We ran r²SCAN on rhombohedral BiAlO3 (R3c) and found that its atomic volume is 11.1 Å³ per atom. We ran r²SCAN, from the optical spectrum on trigonal Cu5Te4 (copper telluride) (P3m1) (wavelength: 633, thickness: 10) and found that its plasma frequency ωp of the free electrons is 2.91 eV. When ZnBe3Te4 (I-42m) is calculated with r²SCAN+rVV10, the atomic volume is 23.7 Å³ per atom. When Tm2PdSi3 (P6/mmm) is calculated with r²SCAN (remark: 4f moments left out), the net spin moment is 0.00 μB per atom. When the (100) surface plane of orthorhombic CsLiYTe3 (cesium lithium yttrium telluride) (Cmcm) is calculated with r²SCAN+rVV10, the surface energy σ is 0.23 J m-2. We ran Boltzmann equation in r²SCAN on half-Heusler TiPtGe (F-43m) (temperature: 300) and found that its κl,avg at T = 300 K (r²SCAN) is 27.2 W m-1 K-1, its smallest principal value of the lattice thermal conductivity tensor at 300 K from the Boltzmann transport equation with r²SCAN is 27.16 W m-1 K-1, its κph anisotropy ratio (max/min, 300 K, r2SCAN-BTE) is 1.00, its ⟨Γ/ω⟩ (phonon BTE, r2SCAN, 300 K) is 0.39 % and its fractional contribution of intermode tunnelling to κph at T = 300 K from the phonon Boltzmann equation in r2SCAN is 0.77 %. We ran HSE on rhombohedral Al2HfTi2O9 (aluminum hafnium titanium oxide) (R-3c) (temperature: 300) and found that its largest principal value of the lattice thermal conductivity tensor at 300 K (HSE06, phonon BTE) is 6.89 W m-1 K-1, its average lattice thermal conductivity without isotope scattering at 300 K from the Boltzmann transport equation using HSE06 is 6.81 W m-1 K-1, its τ_4ph⁻¹/τ_tot⁻¹ for heat-carrying phonons at T = 300 K (HSE06, Boltzmann equation) is 3.5 %, its phonon mean free path at 50% cumulative lattice thermal conductivity at 300 K (BTE, HSE06) is 50.2 nm, its phonon thermal conductivity along a at 300 K from the BTE with HSE06 force constants is 6.89 W m-1 K-1 and its lattice thermal conductivity along the b axis at 300 K from the Boltzmann transport equation with HSE06 is 6.89 W m-1 K-1. When monoclinic Rb4Re2O9 (rubidium rhenium oxide) (C2/c) is calculated with r²SCAN0, of the electrons alone, at long wavelengths, the birefringence magnitude is 0.032 and the index of refraction is 1.632. When rhombohedral NaHf4S7 (sodium hafnium sulfide) (R3m) is calculated with r²SCAN+rVV10, the ħω_p,b is 4.12 eV, the c-axis plasma frequency is 0.38 eV and the maximum plasma frequency over all directions is 4.12 eV. When orthorhombic Nd2BeBO2 (Immm) is calculated with r²SCAN (remark: 4f moments left out), the net spin moment is 0.00 μB per atom. When Zn2W3O8 (P63mc) is calculated with r²SCAN, the net spin moment is 0.00 μB per atom. We ran Boltzmann equation in the hybrid HSE06 on ZrSnO4 (Cmmm) (temperature: 300) and found that its κl,avg (HSE06, T = 300 K) is 30.5 W m-1 K-1, its smallest principal value of the HSE06 BTE lattice thermal conductivity tensor at 300 K is 24.50 W m-1 K-1, its max-to-min anisotropy ratio of the phonon thermal conductivity at 300 K from HSE06 BTE calculations is 1.68, its average phonon linewidth-to-frequency ratio at 300 K from the Boltzmann transport equation with HSE06 is 1.27 % and its relative weight of the Wigner coherence term in κ_lat at 300 K (BTE with the HSE06 hybrid functional) is 1.02 %. We ran r²SCAN+rVV10 on the (120) surface plane of tetragonal Ta5As4 (tantalum arsenide) (I4/m) and found that its surface energy σ is 1.63 J m-2. When MgSb2O4 (P42/mbc) is calculated with r²SCAN+rVV10, the modulus of rigidity (G) is 23 GPa and the Young modulus is 61 GPa. We ran Boltzmann equation in r²SCAN+rVV10 on orthorhombic Sn2TeS (Pmn21) (temperature: 300) and found that its Tr(κL)/3 at 300 K from DFT (r2SCAN) and the Boltzmann transport equation is 1.20 W m-1 K-1, its smallest principal value of the lattice thermal conductivity tensor at 300 K from the Boltzmann transport equation with r²SCAN is 0.42 W m-1 K-1, its κph anisotropy ratio (max/min, 300 K, r2SCAN-BTE) is 5.16, its ⟨Γ/ω⟩ (phonon BTE, r2SCAN, 300 K) is 2.51 % and its fractional contribution of intermode tunnelling to κph at T = 300 K from the phonon Boltzmann equation in r2SCAN is 5.22 %. When LiSi2As3 (Cmc21) is calculated with DD-RSH-CAM with spin-orbit coupling, the computed DD-RSH-CAM direct–fundamental gap difference Eg,dir − Eg is 0.35 eV.